* AlZnSbTe in R3m, conduction electrons: r2SCAN with spin–orbit coupling Seebeck coefficient α for a doping density of 1e+18/cm³ at 600 K -452 uV/K, Seebeck coefficient α for a doping density of 1e+19/cm³ at 600 K -287 uV/K, Seebeck coefficient α for a doping density of 1e+20/cm³ at 600 K -206 uV/K, Seebeck coefficient α for a doping density of 1e+21/cm³ at 600 K -107 uV/K
* Zn2Sr2Sb2O in P6_3/mmc, conduction electrons: HSE06 with spin–orbit coupling Seebeck coefficient α for a doping density of 1e+18/cm³ at 600 K -567 uV/K, Seebeck coefficient α for a doping density of 1e+19/cm³ at 600 K -370 uV/K, Seebeck coefficient α for a doping density of 1e+20/cm³ at 600 K -182 uV/K, Seebeck coefficient α for a doping density of 1e+21/cm³ at 600 K -50 uV/K
* C8H4K2O4 (K2TP) in P2_1/c, conduction electrons: r2SCAN with spin–orbit coupling (remark: The electrons are so heavy that they may hop rather than move in bands, which the calculation assumes) Seebeck coefficient α for a doping density of 1e+18/cm³ at 600 K -740 uV/K, Seebeck coefficient α for a doping density of 1e+19/cm³ at 600 K -541 uV/K, Seebeck coefficient α for a doping density of 1e+20/cm³ at 600 K -343 uV/K, Seebeck coefficient α for a doping density of 1e+21/cm³ at 600 K -144 uV/K
* C6H12MgO14P2 in P-1, electrons: HSE06 with spin–orbit coupling Seebeck coefficient α for a doping density of 1e+18/cm³ at 600 K -719 uV/K, Seebeck coefficient α for a doping density of 1e+19/cm³ at 600 K -520 uV/K, Seebeck coefficient α for a doping density of 1e+20/cm³ at 600 K -321 uV/K, Seebeck coefficient α for a doping density of 1e+21/cm³ at 600 K -117 uV/K
* LiNbO2 (lithium niobite) in R3m, valence-band holes: r2SCAN with spin–orbit coupling Seebeck coefficient α for a doping density of 1e+18/cm³ at 600 K 550 uV/K, Seebeck coefficient α for a doping density of 1e+19/cm³ at 600 K 353 uV/K, Seebeck coefficient α for a doping density of 1e+20/cm³ at 600 K 170 uV/K, Seebeck coefficient α for a doping density of 1e+21/cm³ at 600 K 61 uV/K
* TlAlF4 (thallium tetrafluoroaluminate) in C2/c, valence-band holes: r2SCAN with spin–orbit coupling Seebeck coefficient α for a doping density of 1e+18/cm³ at 600 K 818 uV/K, Seebeck coefficient α for a doping density of 1e+19/cm³ at 600 K 620 uV/K, Seebeck coefficient α for a doping density of 1e+20/cm³ at 600 K 421 uV/K, Seebeck coefficient α for a doping density of 1e+21/cm³ at 600 K 223 uV/K
* La4NiO8 (lanthanum nickel oxide) in Cmmm, conduction electrons: r2SCAN+U with spin–orbit coupling (remark: The undoped crystal's own electrons and holes change the coefficient by 10 μV/K or more up to 10¹⁹ per cm³ at 900 K, and the second set's often at heavier doping and lower temperature too. Those values hang on the gap, and on giving electrons and holes the same relaxation time. HSE06 gives these bands a gap of 2.18 eV) Seebeck coefficient α for a doping density of 1e+18/cm³ at 600 K -750 uV/K, Seebeck coefficient α for a doping density of 1e+19/cm³ at 600 K -553 uV/K, Seebeck coefficient α for a doping density of 1e+20/cm³ at 600 K -355 uV/K, Seebeck coefficient α for a doping density of 1e+21/cm³ at 600 K -162 uV/K
* ScAl3N4 in Cm, electrons: r2SCAN with spin–orbit coupling Seebeck coefficient α for a doping density of 1e+18/cm³ at 600 K -541 uV/K, Seebeck coefficient α for a doping density of 1e+19/cm³ at 600 K -353 uV/K, Seebeck coefficient α for a doping density of 1e+20/cm³ at 600 K -217 uV/K, Seebeck coefficient α for a doping density of 1e+21/cm³ at 600 K -126 uV/K